DFT results

Task: estimate the DFT (r2SCAN) result for Sr3HfTiO7 (I4mm) (+2% biaxial strain in the (110) plane).
Answer: ε⊥ (normal to the (110) plane) -1.315 %

Q: What does DFT (r2SCAN) give for rutile SnO2 ((110) plane strained biaxially by +0.75%)?
A: The ε⊥ (normal to the (110) plane) is -0.284 %.

Q: What does DFT-PBEsol give for Bi2O2Se (I4/mmm) (-0.8% biaxial strain in the (110) plane)?
A: The ε⊥ (normal to the (110) plane) is 0.478 %.

Q: What does DFT-PBEsol give for tetragonal RuNiAl2 (P4/mmm, No. 123) ((110) plane strained biaxially by +2%)?
A: The ε⊥ (normal to the (110) plane) is -1.187 %.

Q: What does DFT-PBEsol give for tetragonal Co4NiSi10 (I4/mmm, No. 139) ((110) plane strained biaxially by -2%)?
A: The ε⊥ (normal to the (110) plane) is 2.619 %.

Q: What does DFT-PBE give for CuAu-ordered AlGaAs2 (P-4m2, No. 115) ((110) plane strained biaxially by +1.5%)?
A: The ε⊥ (normal to the (110) plane) is -1.364 %.

Task: estimate the DFT-PBEsol result for TiNi15Al4 (P4/mmm) (+0.75% biaxial strain in the (110) plane).
Answer: ε⊥ (normal to the (110) plane) -0.526 %

Q: What does DFT-PBEsol give for tetragonal Sn2GeSiO8 (I-4, No. 82) ((110) plane strained biaxially by +0.8%)?
A: The ε⊥ (normal to the (110) plane) is -0.768 %.

Q: What does DFT (LDA) give for Ti2NbW3Al10 (P4mm) (-1.5% biaxial strain in the (110) plane)?
A: The ε⊥ (normal to the (110) plane) is 0.708 %.

Q: What does DFT-PBEsol give for tetragonal TiNiSi2 (P4/mmm, No. 123) ((110) plane strained biaxially by +1.5%)?
A: The ε⊥ (normal to the (110) plane) is -1.053 %.

Q: What does DFT (r2SCAN) give for tetragonal Ti2ZrCN2 (I4/mmm, No. 139) ((110) plane strained biaxially by -3%)?
A: The ε⊥ (normal to the (110) plane) is 1.472 %.

Q: What does DFT-PBEsol give for Co3Cu (I4/mmm) (-0.8% biaxial strain in the (110) plane)?
A: The ε⊥ (normal to the (110) plane) is 0.701 %.